Simulation summary

cubic Y$_3$AlN (space group Pm-3m, cubic) | PET-OMat-S (machine-learned potential) | highest Γ-point phonon frequency of the simulation cell: 418.5 cm^-1
monoclinic Cs$_4$H$_4$S$_2$TeSe (space group Cm, monoclinic) | PET-MAD-S 1.6 (machine-learned potential) | highest Γ-point phonon frequency of the simulation cell: 2633 cm^-1 | formation energy referenced to the Pm phases of Cs$_2$H$_2$SSe and Cs$_2$H$_2$STe: 1.289 meV/atom
BaBi2B2O7 (space group R32) | r²SCAN+D3(BJ)-ATM | highest Γ-point phonon frequency of the simulation cell: 918.3 cm^-1
Ba8Sb3P (space group Amm2) | r²SCAN | highest Γ-point phonon frequency of the simulation cell: 158.9 cm^-1
rhombohedral Fr$_2$BaPbF$_6$ (space group R3, rhombohedral) | HSE | highest Γ-point phonon frequency of the simulation cell: 390.2 cm^-1 | formation energy referenced to the R3c phases of FrPbF$_3$ and FrBaF$_3$: 3.972 meV/atom
orthorhombic ZrSi$_2$C$_3$ (space group Imm2, orthorhombic) | r²SCAN | highest Γ-point phonon frequency of the simulation cell: 798.3 cm^-1
monoclinic K$_2$RbSc$_3$Te$_6$ (space group Cm, monoclinic) | r²SCAN | highest Γ-point phonon frequency of the simulation cell: 241.8 cm^-1 | formation energy referenced to the R3m phases of RbScTe$_2$ and KScTe$_2$: 2.363 meV/atom
orthorhombic ordered BeSe$_{0.25}$S$_{0.75}$ (space group Amm2, orthorhombic) | GGA-PBEsol | highest Γ-point phonon frequency of the simulation cell: 610.8 cm^-1 | formation energy referenced to the P42/mnm phases of BeS and BeSe: 10.30 meV/atom
monoclinic In$_4$NP$_2$As (space group Pm, monoclinic) | r²SCAN | highest Γ-point phonon frequency of the simulation cell: 490.0 cm^-1
CaMg2CdO4 (space group Cmmm) | MACE-MPA-0 (machine-learned potential) | highest Γ-point phonon frequency of the simulation cell: 555.4 cm^-1 | formation energy referenced to the Cmmm phases of Mg$_3$CdO$_4$ and Ca$_3$CdO$_4$: 105.8 meV/atom
tetragonal Sr$_4$PbTe$_5$ (space group I4/m, tetragonal) | GGA-PBEsol | highest Γ-point phonon frequency of the simulation cell: 130.5 cm^-1 | orientationally averaged effective hole mass (harmonic average): 0.864 mₑ
Pb2ClF5 (space group I4mm) | PET-MAD-S 1.6 (machine-learned potential) | highest Γ-point phonon frequency of the simulation cell: 495.7 cm^-1
tetragonal BaSrTa$_2$N$_2$O$_4$ (space group I4mm, tetragonal) | SevenNet-0 (machine-learned potential) | highest Γ-point phonon frequency of the simulation cell: 901.1 cm^-1
K6Au2Se3S (space group R3) | r²SCAN | highest Γ-point phonon frequency of the simulation cell: 330.5 cm^-1 | formation energy referenced to the R-3c phases of K$_3$AuSe$_2$ and K$_3$AuS$_2$: 1.258 meV/atom
NiCu4In (space group P6/mmm) | PET-OMat-S (machine-learned potential) | highest Γ-point phonon frequency of the simulation cell: 240.8 cm^-1
Li3Ag3In2Al4Se12 (space group I-4) | r²SCAN | highest Γ-point phonon frequency of the simulation cell: 382.5 cm^-1 | formation energy referenced to the I-4 phases of Ag$_3$InAl$_2$Se$_6$ and Li$_3$InAl$_2$Se$_6$: -2.264 meV/atom
tetragonal LiCuGa$_2$S$_4$ (space group I-4, tetragonal) | HSEsol | highest Γ-point phonon frequency of the simulation cell: 414.0 cm^-1
NaLiCdSnS3Se (space group P1) | HSE | highest Γ-point phonon frequency of the simulation cell: 343.5 cm^-1 | formation energy referenced to the Cm phases of Li$_2$CdSnS$_3$Se and Na$_2$CdSnS$_3$Se: 9.836 meV/atom
monoclinic ordered Sn$_{0.25}$Si$_{0.125}$Ge$_{0.625}$ (space group Cm, monoclinic) | GGA-PBEsol | highest Γ-point phonon frequency of the simulation cell: 370.2 cm^-1 | formation energy referenced to the Cm phases of SnSi$_3$ and SnGe$_3$: -1.375 meV/atom
rhombohedral K$_4$BeP$_2$ (space group R-3m, rhombohedral) | GGA-PBEsol | highest Γ-point phonon frequency of the simulation cell: 858.4 cm^-1
Ba6MgZnO8 (space group R32) | r²SCAN+D4 | highest Γ-point phonon frequency of the simulation cell: 653.2 cm^-1 | formation energy referenced to the R-3c phases of Ba$_3$ZnO$_4$ and Ba$_3$MgO$_4$: 0.060 meV/atom
cubic SrCaRuH$_6$ (space group F-43m, cubic) | r²SCAN+D3(BJ) | highest Γ-point phonon frequency of the simulation cell: 1827 cm^-1 | formation energy referenced to the Fm-3m phases of Sr$_2$RuH$_6$ and Ca$_2$RuH$_6$: 12.49 meV/atom
KInH2 (space group Cmcm) | r²SCAN | highest Γ-point phonon frequency of the simulation cell: 1503 cm^-1
monoclinic SbP$_3$S$_2$Se$_4$ (space group Cm, monoclinic) | rVV10 | highest Γ-point phonon frequency of the simulation cell: 444.9 cm^-1
Rb2CrF5 (space group P4/mmm), +1.5% biaxial strain in the (001) plane | PET-OMat-S+D3(BJ) (machine-learned potential) | highest Γ-point phonon frequency of the simulation cell: 594.7 cm^-1 | strain energy: 1.144 meV/atom | mean in-plane stress (negative in compression): 0.611 GPa
ZrTiGe (space group I4/mmm) | PET-OMat-S (machine-learned potential) | highest Γ-point phonon frequency of the simulation cell: 300.9 cm^-1
LiCu2VSe3S (space group Cm) | r²SCAN | highest Γ-point phonon frequency of the simulation cell: 453.7 cm^-1 | formation energy referenced to the P-42m phases of LiCu$_2$VSe$_4$ and LiCu$_2$VS$_4$: -1.885 meV/atom
Sc4O4IBr3 (space group Cm) | rVV10 | highest Γ-point phonon frequency of the simulation cell: 579.6 cm^-1
rhombohedral Na$_3$TaSSe$_3$ (space group R3m, rhombohedral) | r²SCAN | highest Γ-point phonon frequency of the simulation cell: 423.5 cm^-1
monoclinic C$_2$Si$_3$ (space group Cm, monoclinic) | PET-OMAD-S (machine-learned potential) | highest Γ-point phonon frequency of the simulation cell: 1025 cm^-1
monoclinic KNa$_2$TlBr$_4$ (space group P2/m, monoclinic) | GGA-PBEsol | highest Γ-point phonon frequency of the simulation cell: 159.2 cm^-1
La2CoIrGe2 (space group P-4m2) | PET-OMat-S (machine-learned potential) | highest Γ-point phonon frequency of the simulation cell: 239.7 cm^-1 | formation energy referenced to the P4/nmm phases of LaCoGe and LaIrGe: 19.66 meV/atom